Computed values

We ran DFT (LDA) on rhombohedral trinickel carbide and found that its N(E) within ~0.4 eV of EF is 0.619 states/eV per atom. When Hg substituting for Al in Ir7Al (Fm-3m) (1 in 4) is calculated with mBEEF, the N(E) within ~0.4 eV of EF is 0.798 states/eV per atom. We ran optB86b-vdW on the point defect C_N (site 6 of 6) in triclinic barium tungsten nitride (BaWN3) (#1) (doped with 8.33% carbon) (remark: doubtful: the moment doesn't fit the electron count, so bands are partly filled on this k-mesh) and found that its theoretical gap between the highest occupied and lowest unoccupied levels is 0.000 eV. When the (010) surface of Hf2NbWC4 (C2/m) (4.7 Å film) is calculated with MACE-MPA-0 (machine-learned potential), the γ_surf is 2.78 J/m². When a neutral La vacancy (next to 4 S, 1 Se and 4 Te) in a sheet of La2SeSTe4 (32-atom cell) is calculated with DFT-r2SCAN, the thickness between the outermost atoms is 9.254 Å, the average outward relaxation of the first-neighbor shell around the defect is 0.086 Å and the max. displacement of host atoms is 0.200 Å. We ran r2SCAN+SOC on hexagonal Y4As3Te (#194) and found that its N(E) within ~0.4 eV of EF is 0.248 states/eV per atom. When a tetragonal ordered Ta0.8Nb0.2Mo(1 1 0) slab (#123) (6.8 Å slab) is calculated with HSEsol (remark: doubtful: it includes the strain energy of another functional's geometry), the γ_surf is 3.30 J/m². When a (001) film of IrNiO4 (about 10 Å thick (on the ordered crystal's own axes)) is calculated with DFT (LDA), the theoretical energy band gap is 0.00 eV. We ran PET-MAD-S 1.6+D3(BJ) (machine-learned potential) on a triclinic CsTiSeS2(1 1 0) slab (#2) (10.3 Å slab) and found that its γ_surf is 0.75 J/m². When the (0001) facet of hexagonal Mg4Zn3 intermetallic (#176) (11.5 Å slab) is calculated with optPBE-vdW (remark: doubtful: it includes the strain energy of another functional's geometry), the γ_surf is 0.64 J/m². We ran EV93 on the (0 0 1) facet of tetragonal TaRh2 intermetallic (#141) (6.0 Å slab) and found that its theoretical energy band gap is 0.00 eV. When an orthorhombic yttrium indate(1 0 0) slab (5.8 Å slab) is calculated with DFT-HSE06, the electron affinity (EA) is 3.22 eV. We ran DFT-PBEsol on tetragonal TaAuAl intermetallic (#129) and found that its B0 is 154 GPa. When orthorhombic sodium copper silver chloride (Na4CuAgCl6) (#65) is calculated with DFT-PBEsol, the crystallographic density Dx is 3.212 g/cm^3, the ⟨dNN⟩ is 2.607 Å, the lattice parameter a is 5.512 Å, the lattice constant b is 16.25 Å, the lattice parameter c is 5.497 Å and the average bond length from Ag to its 6 closest atoms is 2.753 Å. We ran DFT-r2SCAN on the (1 1 0) facet of tetragonal Ti2Ni intermetallic (#139) (12.6 Å slab) and found that its γ_surf is 2.11 J/m². When Si substituting for Sb (next to 4 Ga) in Ga3Al2P3Sb2 (R3m) (1 in 8) is calculated with DFT-r2SCAN, the substitution energy E_sub is 0.33 eV.